With r2SCAN, we obtain for La2Cd3Sn3 in Pmmm a mean Bader charge (La) of 1.29 e, a mean Bader charge (Cd) of -0.23 e and a mean Bader charge (Sn) of -0.63 e.

Calculations on monoclinic NiZr2Se4 in Cm, No. 8 with r2SCAN yield a sunlight absorbed by an opaque piece of 60 %, a daylight through a 10 nm film of 40 %, a width of hyperbolic range of 0.00 eV and a mean interband ε2 from 800 to 2500 nm of 13.

Calculations on orthorhombic BaSrRhAs in Amm2, No. 38 with r2SCAN+rVV10 yield an interband ε2 (0.5 eV) of 2.1, an interband ε2 (0.75 eV) of 5.9, an interband ε2 (1 eV) of 6.4, an interband ε2 (1.25 eV) of 5.7, an interband ε2 (1.5 eV) of 10 and an interband ε2 (2 eV) of 24.

With r2SCAN+U+rVV10, we obtain for Fr3FeBr5 in Ibam a site moments (Fe) of 3.54 μB.